Calculated properties

A (10-11) slab of magnesium vanadium boride (MgV2B6) (R-3m) was studied in r2SCAN, where its γ_surf equals 2.80 J m-2.

Within r2SCAN, In3SeS3(1 1 0) (I-43m) is found to have a γ_surf of 0.26 J m-2.

A (0 1 1) slab of calcium iron nitride (Ca6FeN5) (C2) was studied in r2SCAN (remark: may be polar), where its γ_surf equals 0.70 J m-2.

Within r2SCAN, cesium metavanadate(1 3 0) (Pbcm) is found to have a γ_surf of 0.25 J m-2.